DFT results

## ordered K1.25Na0.75O in Imm2
HSE06 results
mixing enthalpy with respect to P42/mnm K2O and P42/mnm Na2O: 20.43 meV atom⁻¹

## (010) Ca1 Cu2 Mg2 surface in C2/m, 8.1 Å thick layer
PBEsol results
electron work function: 3.52 eV

## (110) Al5 Co1 Ni2 Ru2 surface in P4mm, 4.2 Å thick layer
HSEsol results
average DOS within approximately ±0.2 eV of the Fermi level: 0.417 states/eV per atom

## WCo2Ni in I4/mmm
r²SCAN+rVV10 results
volume: 11.3 Å³/atom

## (010) Ni3 W4 surface in Cm, 6.6 Å thick layer
r2SCAN results
mean nearest-neighbor separation: 2.487 Å
separation of the film's two opposite outermost atomic planes: 5.264 Å
min. internuclear distance: 2.378 Å

## In2Sb4O8BrCl in I4/mmm
rMS-RPBEl results
calculated VBM–CBM gap: 1.04 eV

## (110) Ni1 Ru4 surface in Immm, 8.6 Å thick layer
HSE06 results
calculated VBM–CBM gap: 0.00 eV

## BaAl2S4 in P4/nbm, (100) surface, 15.3 Å film
LDA results
remark: doubtful: it includes the strain energy of another functional's geometry
surface energy: 0.34 J/m2

## YTaO4 in I41md, (110) surface, 4.9 Å film
MS2 results
electron affinity χ: 3.07 eV

## (110) In1 Ni1 Pd1 Zn1 surface in F-43m, 4.3 Å thick layer
MACE-MPA-0 (machine-learned potential) results
surface energy: 0.90 J/m2

## Ag7 Au2 in P-62m, Pt(Ag) (11-fold site), substitution level 1/21
r2SCAN results
substitutional energy: -0.14 eV

## Cu6 Pd6 Y1 in C2/m, In(Pd) (site 3 of 3), substitution level 1/12
PBEsol results
average DOS within approximately ±0.4 eV of the Fermi level: 0.371 states/eV per atom

## Pd2Ni12Ge7 in P-6, neutral Ge vacancy (site 1 of 3), 42-atom cell
PBEsol results
average DOS within approximately ±0.4 eV of the Fermi level: 0.646 states/eV per atom

## Ca1 Cl6 Cs1 Sb1 in P312, O(i)^{×}, supercell size: 27 atoms
DD-RSH-CAM results
calculated largest eigenvalue gap in the neighborhood of the Fermi level: 5.869 eV
calculated energy separation between the highest filled and lowest empty states: 5.869 eV

## (010) Ca2 Cr1 Nb1 O6 surface in P2_1/c, 5.5 Å thick layer
HSE06 results
remark: not the ground state
surface energy: 1.25 J/m2

## Mo5 Nb6 Pt1 in Immm
PBEsol results
frequency of the lowest Γ-point optical mode (negative values denote imaginary frequencies): 111.5 cm^-1

## Cs2LiFeCl6 in Fm-3m, (110) surface, 7.1 Å film
HSE06 results
remark: not the ground state
calculated VBM–CBM gap: 3.28 eV

## VPt3 in Pm-3m, Ga substituting for V, 1 in 8
PBEsol+DMFT results
maximum PM-phase persistent d-shell moment: 1.363 μB
instantaneous d-shell moment (maximum over sites): 2.215 μB

## Ca1 Co2 Ge1 Si1 in I4mm, In(Ge), dopant: In, 11.1%
r2SCAN results
average DOS within approximately ±0.4 eV of the Fermi level: 0.449 states/eV per atom

## Cr1 Ga1 Se3 in P2_1/m
r²SCAN+rVV10 results
hole effective mass (harmonic mean over directions): 0.601 m_e
largest single-site spin moment (m_max): 3.045 μB

## C1 Mo2 N1 Ta2 in P-3m1
HSEsol results
average DOS within approximately ±0.4 eV of the Fermi level: 0.419 states/eV per atom

## MgVI4 in R-3m, Sc substituting for Mg, 1 in 4
r²SCAN+D3(BJ) results
cell parameter a: 4.129 Å
c-axis lattice parameter: 40.83 Å
⟨d⟩ from the doped site to its 6 NNs: 2.942 Å
atomic volume change ΔΩ/Ω0: 0.382 %

## Ra1 S3 Sr2 in P-3m1
HISS results
calculated VBM–CBM gap: 3.66 eV

## Ag1 Br1 H3 N1 in P2_1/m
rev-vdW-DF2 results
calculated minimum direct energy gap: 2.513 eV

## Pt1 S4 Se3 Y8 in R-3m, B(i)^{×}, supercell size: 32 atoms
r²SCAN+SOC results
average DOS within approximately ±0.4 eV of the Fermi level: 0.418 states/eV per atom

## CuC4N2H4Cl2, C(N)^{×} in a sheet, supercell size: 26 atoms, reference: pure elements
PBEsol results
defect formation enthalpy ΔHf: 0.94 eV

## Al3 As6 Ga1 In2 in P31m, Tl(Al), substitution level 1/9
PBEsol results
calculated largest eigenvalue gap in the neighborhood of the Fermi level: 0.570 eV
calculated energy separation between the highest filled and lowest empty states: 0.570 eV

## Hf3TiTe8 in R-3m
rev-vdW-DF2 results
formation enthalpy: -0.82 eV per atom

## CrMo3C2N2 in P3m1, (11-20) surface, 4.2 Å film
r²SCAN+rVV10 results
remark: doubtful: it includes the strain energy of another functional's geometry
surface energy: 3.37 J/m2

## Zr3TaN2 in Cmcm, (010) surface, 11.0 Å film
r2SCAN results
electron work function: 3.62 eV

## Cd4 Mg2 Se1 Te5 in P3m1, I(Te) (site 1 of 5), substitution level 1/15
TPSSh results
calculated largest eigenvalue gap in the neighborhood of the Fermi level: 0.923 eV
calculated energy separation between the highest filled and lowest empty states: 0.000 eV

## Sb2O3 in P21/c
r2SCAN results
hole effective mass (harmonic mean over directions): 1.092 m_e